Calculations on scheelite-type europium(II) tungstate with r2SCAN yield an effective mass of conduction electrons within the a–b plane of 1.5 m_0 and an electron mass parallel to the c-axis of 8.0 m_0.
With r2SCAN+U, we obtain for K₂MgFeCl₆ (C2/m) an electron effective mass along b of 4.7 m_0 and a me* (⊥ ab) of 4.7 m_0.